DFT results

## InGaSSe in R3m, antimony atom occupying a selenium lattice site (Sb_Se), on 1 of 7 sublattice sites
DFT (LDA) results
remark: doubtful: it includes the strain energy of another functional's geometry
substitution energy: 1.63 eV

## intermetallic AlCu in R-3m, (10-10) slab, d_slab = 4.8 Å
DFT-PBEsol results
average DOS within approximately ±0.2 eV of the Fermi level: 0.377 states/eV per atom

## NiFe in R-3m, (11-20) surface, 5.0 Å film
DFT-PBE results
surface formation energy: 2.19 J m⁻²

## magnesium zinc oxide (MgZn₂O₃) in Cm, lithium atom occupying a zinc lattice site (Li_Zn) (site 1 of 4), on 1 of 12 sublattice sites
DFT-PBEsol results
unit-cell parameter a: 11.73 Å
b lattice parameter: 3.248 Å
c-axis length: 7.636 Å
⟨dNN⟩ (dopant site, 4-fold coordination): 1.982 Å
volumetric strain based on volume per atom: -0.822 %

## GeSi3O8 in C2
HSE06@PBE results
calculated widest gap in the density of states around EF: 6.736 eV
calculated HOMO-LUMO gap: 6.736 eV

## Ga₃P₂As in I-4m2
PW91 results
calculated minimum direct band gap: 1.514 eV

## B3SbAs2 in Imm2, (010) surface, 10.5 Å film
DFT-r2SCAN results
ionisation energy: 4.85 eV

## B2 FeCo in Pm-3m, (110) slab, d_slab = 9.9 Å
DFT-PBEsol results
work function: 4.95 eV